Simulation summary

When the recoil ejection of O from the surface of initially bare Al(100), then modified (added O: 0.8 per nm²) (kick along the outward normal to the O atom, which has 3 O-Al bonds to the surface and is outermost, 1.27 nm² cell at 0 K) is calculated with DFT (r2SCAN) (remark: this method missed its lab check on differences between elements' cohesive energies), the vertical dissociation energy for removing a neutral oxygen atom at fixed geometry is 7.44 eV.

When the complex formed by indium incorporated on the gallium sublattice and manganese incorporated on the gallium sublattice (InGa–MnGa) in wurtzite gallium mononitride (charge 0, spin 2, about Cs symmetry, nucleus: N with 3 Ga at 1.94 Å and 1 Mn at 2.03 Å, 2.03 Å from the atom with the most spin) is calculated with r2SCAN on HSE06 geometries (remark: in a test radical the isotropic part was over 25% off the all-electron value), the isotropic ¹⁴N hfcc is 4.72 MHz and the axial part b of the ¹⁴N hyperfine interaction (A∥ = a_iso + 2b) is 0.76 MHz.

We ran r2SCAN+rVV10 on a Hf atom (in C13H17HfO; bonded to O and 10 C, and to O of the surface) of reacted Hf(MeCp)2Me(OMe) (split into C13H17HfO (on O) and CH3 (on Cu)) on clean Cu2O(111) slab (coverage 0.81 × 10¹⁴ cm⁻²) (remark: another termination may be more stable; the surface is metastable, as it has a lower form; includes a rearrangement of the slab; other products may be lower) and found that its Hf-O bond distance is 1.94 angstrom, its shortest Hf–C bond length is 2.50 angstrom, its largest bonded Hf–C distance is 2.58 angstrom, its d(Hf–O_surf) is 2.09 angstrom and its height above the topmost non-hydrogen atom of the adsorbate-free surface is 2.2 angstrom.

When cadmium incorporated on the magnesium sublattice (CdMg) in rocksalt magnesium monoxide (net spin moment: 1 μB for charge +1, 0 μB for charge 0) is calculated with DD-r2SCAN, the configuration coordinate displacement ΔQ for the +1/0 transition is 1.02 amu^½ Å and the ΔR_max between charge states +1 and 0 is 0.08 angstrom.